When a Zn atom (neighbours O at 1.96, 2.01, 2.02 and 2.03 Å; nearest metal Zn at 2.80 Å; 5.07 Å from the defect) at an O vacancy holding one H (charge 0; as H on metal; the missing O was bonded to 1 In, 1 Ga and 1 Zn; nearest metals In at 1.8 Å, Zn at 2.0 Å, Ga at 2.3 Å, In at 3.7 Å and Zn at 4.1 Å) in low-density a-InGaZnO<sub>4</sub> (ρ = 4.75 g/cm³) is calculated with LAK on r2SCAN geometries (remark: a learned potential made the glass; this form is never the stable one in HSE06), the site-projected s spin magnetisation (PAW sphere) is 0.002 electrons, the p-projected spin density integrated over the atomic PAW sphere is 0.002 electrons and the on-site d spin population (PAW sphere) is 0.002 electrons.